{"compound": "ErPt6Ga3", "space_group": "R-3c", "system": "(0001) surface, another cut", "method": "DFT-r2SCAN", "surface formation energy [J/m2]": 1.15}